HgCd3S4 in P-43m, self-trapped hole by r²SCAN+rVV10 (remark: no self-trapped carrier was found) -> trapping energy 0.00 eV
SiC in P63mc, Mo migration by the interstitial mechanism, 4H, charge +1, unpaired electrons: 1 by HSE06 -> migration barrier (within the (0 0 1) plane) 3.55 eV
LiMnCl4 (lithium manganese chloride) in P-1 by r²SCAN+U+rVV10 -> layer thickness between outermost nuclei 2.79 Å, layer spacing in the crystal 5.76 Å, shortest contact between layers 3.58 Å
CHo2N6Si4 in P21/c, vacancy on the Ho sublattice, 4e site (0.17, 0.07, 0.91) by r²SCAN with HSE06 band edges -> emission width at 300 K (electron capture at charge -2) 0.57 eV
Al7BN8 in Cm, Cr replacing Al, Wyckoff 4b, (x, y, z) = (0.34, 0.24, 0.17) by r²SCAN with HSE06 band edges -> emission width at 300 K (hole capture at charge 0) 0.63 eV
monoclinic Ga2O3, complex formed by S replacing O and Fe replacing Ga by HSE06 (remark: Fe_Ga–S_O(+5) may not be converged; the host may rearrange around Fe_Ga–S_O(+5); S_O(+4) may not be converged; the host may rearrange around S_O(+4)) -> binding energy (positive if they attract) (Fe_Ga(+1) + S_O(+4) → Fe_Ga–S_O(+5)) 0.25 eV
intermetallic Ba6Au3In in P21/m, neutral vacancy on the Ba sublattice, lattice site 2e, (x, y, z) = (0.03, 0.25, 0.39), at the Ba-rich chemical potential by r²SCAN -> unrelaxed formation energy 1.76 eV
Ag2Ga2Te3Se in C2, (110) surface, ending in Se over Ga, from the bulk band edges by HSE06 -> ionization energy 5.6 eV
intermetallic Fe7Sn8 in P2/m, (001) surface plane, terminated by Sn over Fe by r²SCAN -> mean surface energy 0.90 J/m², mean tensile surface stress averaged over directions 0.6 N/m
BiF3N2 in P21/m, (001) surface plane, terminated by N over N by r²SCAN+rVV10 -> cleavage energy 12.3 meV/Å², tensile surface stress averaged over directions 0.0 N/m
LiTaO3 in Pnma, O vacancy, site 4c at 0.39 0.25 0.69 by r²SCAN with HSE06 band edges (remark: further charges may be stable) -> unpaired electrons (charge +2) 0.00, unpaired electrons (charge +1) 1, unpaired electrons (charge 0) 0.00
Zr3O (zirconium oxide) in R-3c, (0001) surface plane, terminated by 3 Zr over O by r²SCAN -> work function 4.3 eV
diamond cubic Si, complex formed by a monovacancy and substitutional Se by HSE06 -> net spin moment (charge +1) 1 μB, net spin moment (charge -1) 1 μB
CoAs2 (cobalt arsenide) in P21/c, (001) surface plane, terminated by As over As and Co by r²SCAN -> work function 5.0 eV
Rb2Na3ReO6 (rubidium sodium rhenium oxide) in C2/m, F replacing O, on the 4i (0.3, 0, 0.67) site by HSE06 (remark: further charges may be stable) -> transition level above valence band (+1/0) 2.73 eV, transition level below conduction band (+1/0) 0.81 eV
Sc3AgZn2 in P4/mmm, (001) surface, ending in Sc over Zn and, on the other side, ending in Ag over Sc by r²SCAN -> mean surface energy 1.44 J/m², mean tensile surface stress averaged over directions 1.6 N/m